Calculated properties

Formula & Space group & System & Method & Remark & Defect formation energy [eV] \\
\hline
Sr2Zn3SnGe4 & P-4m2 & neutral Zn-on-Ge antisite (site 1 of 3), 30-atom cell, from the pure elements & r2SCAN+rVV10+SOC & doubtful & 0.34 \\
Y3PdIn5 & P31m & neutral In interstitial, 27-atom cell, from the pure elements & PET-OMAD-S (machine-learned potential) & doubtful: a label or description may not fit the structure that was computed & 1.85 \\
CaRh2 & Fd-3m & neutral Rh vacancy, 24-atom cell, Ca-rich & PBEsol & - & 0.89 \\
B5P2As2Sb & R3m & neutral H interstitial, 30-atom cell, from the pure elements & HSE06 & doubtful: it includes the strain energy of another functional's geometry & 1.79 \\
calcium germanide (Ca5Ge3) & I4/mcm, no. 140 & neutral Va_Ca center (5-fold site), in the germanium-rich limit, using a cell of 32 atoms & PBEsol & - & 1.35 \\
CaZnIn intermetallic & P31m, no. 157 & neutral In_Zn center, 27-atom host supercell, chemical potentials taken from the elemental phases & HSE06 & doubtful: it includes the strain energy of another functional's geometry & -0.41 \\
niobium rhodium indium antimonide (Nb2Rh2InSb) & I-42d, no. 122 & neutral Va_Nb center, 24-atom host supercell, chemical potentials taken from the elemental phases & SOGGA & doubtful: it includes the strain energy of another functional's geometry & 3.54 \\
potassium cadmium bromide (K4CdBr6) & R-3c, no. 167 & neutral K_i center, 44-atom host supercell, chemical potentials taken from the elemental phases & r²SCAN & - & 0.15 \\
Zr2Ru3In intermetallic & P4/mmm, no. 123 & neutral C_i center, 24-atom host supercell, chemical potentials taken from the elemental phases & rev-vdW-DF2 & doubtful: it includes the strain energy of another functional's geometry & 0.88 \\
AsGa5InP5 & Cm, no. 8 & neutral Va_P center (site 1 of 5), 36-atom host supercell, chemical potentials taken from the elemental phases & PBEsol & - & 1.65 \\
La6NSe3S2 & C2/m & neutral S interstitial, 36-atom cell, from the pure elements & PET-OMAD-S (machine-learned potential) & - & -2.20 \\
palladium selenide (Pd5Se8) & I-4m2, no. 119 & neutral Va_Pd center (6-fold site), in the palladium-rich limit, using a cell of 26 atoms & N12 & doubtful: it includes the strain energy of another functional's geometry & 1.76 \\